crystal & space group & case & functional & remark & result \\
\hline
cubic LuNi$_{4}$Sn & F$\bar{4}$3m, No. 216 & r2SCAN lattice parameters and atomic positions & PBEsol + Boltzmann transport with a constant mean free path & the same calculation in r2SCAN missed its lab check & ordinary Hall effect (OHE) coefficient at 295 K (weak field, negative for electrons) -0.386 ×10⁻¹⁰ m³/C \\
cubic Zr$_{3}$Al & Pm$\bar{3}$m, No. 221 & - & RPBE + Boltzmann transport with electron-phonon scattering & the same calculation in r2SCAN missed its lab check on Hall coefficients for a constant mean free path; the functionals disagree on the Hall coefficient's sign & ordinary Hall effect (OHE) coefficient at 295 K (weak field, negative for electrons) 0.946 ×10⁻¹⁰ m³/C; phonon-limited Hall mobility μ$_{H}$ at 295 K 2.7 cm²/(V s) \\
cubic Au$_{2}$Pb & Fd$\bar{3}$m, No. 227 & r2SCAN lattice parameters and atomic positions & r2SCAN with spin–orbit coupling + Boltzmann transport with a constant mean free path & the same calculation in r2SCAN missed its lab check & ordinary Hall effect (OHE) coefficient at 295 K (weak field, negative for electrons) -28.0 ×10⁻¹⁰ m³/C \\
orthorhombic CaAg & Cmcm, No. 63 & setting with a shortest and b longest & RPBE + Boltzmann transport with electron-phonon scattering & the same calculation in r2SCAN missed its lab check on Hall coefficients for a constant mean free path & 295 K ordinary Hall coeff. (low field, B along a, − for electrons, + for holes) -0.921 ×10⁻¹⁰ m³/C; weak-field ordinary Hall coefficient at 295 K with the magnetic field along the b axis -0.594 ×10⁻¹⁰ m³/C; ordinary Hall resistivity per unit field ρ$_{H}$/B at 295 K for weak B along c (negative for electron-like conduction) -1.64 ×10⁻¹⁰ m³/C; direction-averaged ordinary low-field Hall coefficient R$_{H}$ at 295 K (negative for electrons) -1.05 ×10⁻¹⁰ m³/C; lattice-scattering-limited Hall mobility at 295 K based on averages over directions 10 cm²/(V s) \\
monoclinic Ca$_{4}$Pd$_{4}$Si$_{3}$ & C2/c, No. 15 & relaxed using the r2SCAN functional, b the shortest axis and a the longest & HSE06 + Boltzmann transport with a constant mean free path & the same calculation in r2SCAN missed its lab check & direction-averaged ordinary low-field Hall coefficient R$_{H}$ at 295 K (negative for electrons) 3.52 ×10⁻¹⁰ m³/C \\
tetragonal Cr$_{2}$B (dichromium boride) & I4/mcm, No. 140 & r2SCAN lattice parameters and atomic positions & PBEsol + Boltzmann transport with a constant relaxation time & the same calculation in r2SCAN missed its lab check on Hall coefficients for a constant mean free path; the lattice has imaginary phonons at 295 K in one or more functionals; a component's sign depends on the scattering that is assumed; so anisotropic that a polycrystal's value can lie far from the mean & 295 K ordinary Hall coeff. (low field, B along a, − for electrons, + for holes) -1.93 ×10⁻¹⁰ m³/C; ordinary Hall resistivity per unit field ρ$_{H}$/B at 295 K for weak B along c (negative for electron-like conduction) -1.93 ×10⁻¹⁰ m³/C; direction-averaged ordinary low-field Hall coefficient R$_{H}$ at 295 K (negative for electrons) -1.93 ×10⁻¹⁰ m³/C \\
hexagonal ScRuGe & P$\bar{6}$2m, No. 189 & r2SCAN lattice parameters and atomic positions & r2SCAN with spin–orbit coupling + Boltzmann transport with a constant relaxation time & the same calculation in r2SCAN missed its lab check on Hall coefficients for a constant mean free path; the mean Hall coefficient's sign depends on the scattering that is assumed; so anisotropic that a polycrystal's value can lie far from the mean; numerically unsure, as it hardly conducts in one direction & 295 K ordinary Hall coeff. (low field, B along a, − for electrons, + for holes) 2.18 ×10⁻¹⁰ m³/C; ordinary Hall resistivity per unit field ρ$_{H}$/B at 295 K for weak B along c (negative for electron-like conduction) 42.6 ×10⁻¹⁰ m³/C; direction-averaged ordinary low-field Hall coefficient R$_{H}$ at 295 K (negative for electrons) 15.7 ×10⁻¹⁰ m³/C \\
orthorhombic Ba$_{2}$Cd$_{3}$Bi$_{4}$ & Cmce, No. 64 & r²SCAN geometry, a < c < b setting & r2SCAN with spin–orbit coupling + Boltzmann transport with a constant mean free path & the same calculation in r2SCAN missed its lab check; without dispersion, so weakly bound layers or chains may lie too far apart; the mean Hall coefficient's sign depends on the scattering that is assumed; may not be converged; so anisotropic that a polycrystal's value can lie far from the mean & 295 K ordinary Hall coeff. (low field, B along a, − for electrons, + for holes) 24.8 ×10⁻¹⁰ m³/C; weak-field ordinary Hall coefficient at 295 K with the magnetic field along the b axis 10.5 ×10⁻¹⁰ m³/C; ordinary Hall resistivity per unit field ρ$_{H}$/B at 295 K for weak B along c (negative for electron-like conduction) 1.20 ×10⁻¹⁰ m³/C; direction-averaged ordinary low-field Hall coefficient R$_{H}$ at 295 K (negative for electrons) 12.2 ×10⁻¹⁰ m³/C \\
tetragonal CaIn & I4/mmm, No. 139 & r2SCAN lattice parameters and atomic positions & r2SCAN with spin–orbit coupling + Boltzmann transport with a constant relaxation time & the same calculation in r2SCAN missed its lab check on Hall coefficients for a constant mean free path; a component's sign depends on the scattering that is assumed; so anisotropic that a polycrystal's value can lie far from the mean & 295 K ordinary Hall coeff. (low field, B along a, − for electrons, + for holes) 0.656 ×10⁻¹⁰ m³/C; ordinary Hall resistivity per unit field ρ$_{H}$/B at 295 K for weak B along c (negative for electron-like conduction) -2.57 ×10⁻¹⁰ m³/C; direction-averaged ordinary low-field Hall coefficient R$_{H}$ at 295 K (negative for electrons) -0.418 ×10⁻¹⁰ m³/C \\
orthorhombic Cs$_{5}$Cd$_{2}$Tl$_{11}$ & Amm2, No. 38 & r²SCAN geometry, a < c < b setting & LAK + Boltzmann transport with a constant mean free path & the same calculation in r2SCAN missed its lab check; so anisotropic that a polycrystal's value can lie far from the mean & 295 K ordinary Hall coeff. (low field, B along a, − for electrons, + for holes) 56.8 ×10⁻¹⁰ m³/C; weak-field ordinary Hall coefficient at 295 K with the magnetic field along the b axis 49.6 ×10⁻¹⁰ m³/C; ordinary Hall resistivity per unit field ρ$_{H}$/B at 295 K for weak B along c (negative for electron-like conduction) 33.4 ×10⁻¹⁰ m³/C; direction-averaged ordinary low-field Hall coefficient R$_{H}$ at 295 K (negative for electrons) 46.6 ×10⁻¹⁰ m³/C \\
trigonal Ba$_{7}$Al$_{13}$ & P$\bar{3}$m1, No. 164 & r2SCAN lattice parameters and atomic positions & PBEsol + Boltzmann transport with a constant mean free path & the same calculation in r2SCAN missed its lab check; a component's sign depends on the scattering that is assumed; so anisotropic that a polycrystal's value can lie far from the mean & 295 K ordinary Hall coeff. (low field, B along a, − for electrons, + for holes) 13.1 ×10⁻¹⁰ m³/C; ordinary Hall resistivity per unit field ρ$_{H}$/B at 295 K for weak B along c (negative for electron-like conduction) 0.423 ×10⁻¹⁰ m³/C; direction-averaged ordinary low-field Hall coefficient R$_{H}$ at 295 K (negative for electrons) 8.89 ×10⁻¹⁰ m³/C \\
Mg3Hg & P63/mmc & r2SCAN structure & r2SCAN + Boltzmann transport with a constant mean free path & this method missed its lab check; a component's sign depends on the scattering that is assumed & 295 K ordinary Hall coeff. (low field, B along a, − for electrons, + for holes) -7.91 ×10⁻¹⁰ m³/C; ordinary Hall resistivity per unit field ρ$_{H}$/B at 295 K for weak B along c (negative for electron-like conduction) -0.230 ×10⁻¹⁰ m³/C; direction-averaged ordinary low-field Hall coefficient R$_{H}$ at 295 K (negative for electrons) -5.35 ×10⁻¹⁰ m³/C \\
orthorhombic Lu$_{3}$Ru$_{2}$Ge$_{3}$ & Cmcm, No. 63 & structure optimized with r2SCAN, axes chosen so that c > b > a & r2SCAN with spin–orbit coupling + Boltzmann transport with a constant mean free path & the same calculation in r2SCAN missed its lab check; so anisotropic that a polycrystal's value can lie far from the mean & 295 K ordinary Hall coeff. (low field, B along a, − for electrons, + for holes) 4.45 ×10⁻¹⁰ m³/C; weak-field ordinary Hall coefficient at 295 K with the magnetic field along the b axis 7.26 ×10⁻¹⁰ m³/C; ordinary Hall resistivity per unit field ρ$_{H}$/B at 295 K for weak B along c (negative for electron-like conduction) 8.51 ×10⁻¹⁰ m³/C; direction-averaged ordinary low-field Hall coefficient R$_{H}$ at 295 K (negative for electrons) 6.74 ×10⁻¹⁰ m³/C \\
LiBaGe2 & Pnma & r2SCAN structure, axes b < a < c & r2SCAN + Boltzmann transport with a constant relaxation time & this method missed its lab check on Hall coefficients for a constant mean free path; the mean Hall coefficient's sign depends on the scattering that is assumed; so anisotropic that a polycrystal's value can lie far from the mean & 295 K ordinary Hall coeff. (low field, B along a, − for electrons, + for holes) 4.10 ×10⁻¹⁰ m³/C; weak-field ordinary Hall coefficient at 295 K with the magnetic field along the b axis 1.71 ×10⁻¹⁰ m³/C; ordinary Hall resistivity per unit field ρ$_{H}$/B at 295 K for weak B along c (negative for electron-like conduction) 3.10 ×10⁻¹⁰ m³/C; direction-averaged ordinary low-field Hall coefficient R$_{H}$ at 295 K (negative for electrons) 2.97 ×10⁻¹⁰ m³/C \\
KAu4In2 & I4/mcm & r2SCAN structure & r2SCAN + Boltzmann transport with a constant relaxation time & this method missed its lab check on Hall coefficients for a constant mean free path; so anisotropic that a polycrystal's value can lie far from the mean & 295 K ordinary Hall coeff. (low field, B along a, − for electrons, + for holes) -0.833 ×10⁻¹⁰ m³/C; ordinary Hall resistivity per unit field ρ$_{H}$/B at 295 K for weak B along c (negative for electron-like conduction) 8.82 ×10⁻¹⁰ m³/C; direction-averaged ordinary low-field Hall coefficient R$_{H}$ at 295 K (negative for electrons) 2.39 ×10⁻¹⁰ m³/C \\
orthorhombic LaNiSi$_{2}$ & Cmcm, No. 63 & r2SCAN cell and atomic positions, with b > a > c & r2SCAN + Boltzmann transport with a constant mean free path & this method missed its lab check; so anisotropic that a polycrystal's value can lie far from the mean & 295 K ordinary Hall coeff. (low field, B along a, − for electrons, + for holes) 3.69 ×10⁻¹⁰ m³/C; weak-field ordinary Hall coefficient at 295 K with the magnetic field along the b axis 0.330 ×10⁻¹⁰ m³/C; ordinary Hall resistivity per unit field ρ$_{H}$/B at 295 K for weak B along c (negative for electron-like conduction) 1.94 ×10⁻¹⁰ m³/C; direction-averaged ordinary low-field Hall coefficient R$_{H}$ at 295 K (negative for electrons) 1.99 ×10⁻¹⁰ m³/C \\
cubic RbTe$_{2}$O$_{6}$ & Fd$\bar{3}$m, No. 227 & r2SCAN lattice parameters and atomic positions & r2SCAN + Boltzmann transport with a constant relaxation time & this method missed its lab check on Hall coefficients for a constant mean free path; its Fermi surface is small, so slight doping could change this greatly; the mean Hall coefficient's sign depends on the scattering that is assumed & ordinary Hall effect (OHE) coefficient at 295 K (weak field, negative for electrons) -17.4 ×10⁻¹⁰ m³/C \\
rhombohedral Mg$_{2}$Ni$_{3}$P & R$\bar{3}$m, No. 166 & r2SCAN lattice parameters and atomic positions & r2SCAN + Boltzmann transport with a constant mean free path & this method missed its lab check; so anisotropic that a polycrystal's value can lie far from the mean & 295 K ordinary Hall coeff. (low field, B along a, − for electrons, + for holes) -2.65 ×10⁻¹⁰ m³/C; ordinary Hall resistivity per unit field ρ$_{H}$/B at 295 K for weak B along c (negative for electron-like conduction) -5.10 ×10⁻¹⁰ m³/C; direction-averaged ordinary low-field Hall coefficient R$_{H}$ at 295 K (negative for electrons) -3.47 ×10⁻¹⁰ m³/C \\
tetragonal CaNi$_{2}$P$_{2}$ & I4/mmm, No. 139 & r2SCAN lattice parameters and atomic positions & PBEsol + Boltzmann transport with a constant mean free path & the same calculation in r2SCAN missed its lab check & 295 K ordinary Hall coeff. (low field, B along a, − for electrons, + for holes) -0.379 ×10⁻¹⁰ m³/C; ordinary Hall resistivity per unit field ρ$_{H}$/B at 295 K for weak B along c (negative for electron-like conduction) -0.010 ×10⁻¹⁰ m³/C; direction-averaged ordinary low-field Hall coefficient R$_{H}$ at 295 K (negative for electrons) -0.256 ×10⁻¹⁰ m³/C \\
Nb3Au2 & I4/mmm & r2SCAN structure & LAK + Boltzmann transport with a constant relaxation time & the same calculation in r2SCAN missed its lab check on Hall coefficients for a constant mean free path & 295 K ordinary Hall coeff. (low field, B along a, − for electrons, + for holes) 2.05 ×10⁻¹⁰ m³/C; ordinary Hall resistivity per unit field ρ$_{H}$/B at 295 K for weak B along c (negative for electron-like conduction) 1.76 ×10⁻¹⁰ m³/C; direction-averaged ordinary low-field Hall coefficient R$_{H}$ at 295 K (negative for electrons) 1.95 ×10⁻¹⁰ m³/C \\
L12 Pd$_{3}$Sn & - & r2SCAN lattice parameters and atomic positions & r2SCAN with spin–orbit coupling + Boltzmann transport with a constant mean free path & the same calculation in r2SCAN missed its lab check & ordinary Hall effect (OHE) coefficient at 295 K (weak field, negative for electrons) 44.0 ×10⁻¹⁰ m³/C \\
hexagonal Rh$_{6}$Sn$_{5}$B$_{2}$ & P$\bar{6}$2m, No. 189 & r2SCAN lattice parameters and atomic positions & r2SCAN + Boltzmann transport with a constant mean free path & this method missed its lab check; the bands' parts of the mean Hall coefficient nearly cancel, so unequal scattering could change even its sign & 295 K ordinary Hall coeff. (low field, B along a, − for electrons, + for holes) 3.08 ×10⁻¹⁰ m³/C; ordinary Hall resistivity per unit field ρ$_{H}$/B at 295 K for weak B along c (negative for electron-like conduction) -2.02 ×10⁻¹⁰ m³/C; direction-averaged ordinary low-field Hall coefficient R$_{H}$ at 295 K (negative for electrons) 1.38 ×10⁻¹⁰ m³/C \\
PtGa & P213 & r2SCAN structure & PBEsol + Boltzmann transport with a constant relaxation time & the same calculation in r2SCAN missed its lab check on Hall coefficients for a constant mean free path & ordinary Hall effect (OHE) coefficient at 295 K (weak field, negative for electrons) 8.23 ×10⁻¹⁰ m³/C \\
o-ScRuSi & - & crystal structure from r2SCAN, cell edges b, a, c in order of increasing length & r2SCAN + Boltzmann transport with a constant mean free path & this method missed its lab check; so anisotropic that a polycrystal's value can lie far from the mean & 295 K ordinary Hall coeff. (low field, B along a, − for electrons, + for holes) 3.22 ×10⁻¹⁰ m³/C; weak-field ordinary Hall coefficient at 295 K with the magnetic field along the b axis 4.08 ×10⁻¹⁰ m³/C; ordinary Hall resistivity per unit field ρ$_{H}$/B at 295 K for weak B along c (negative for electron-like conduction) 4.59 ×10⁻¹⁰ m³/C; direction-averaged ordinary low-field Hall coefficient R$_{H}$ at 295 K (negative for electrons) 3.96 ×10⁻¹⁰ m³/C \\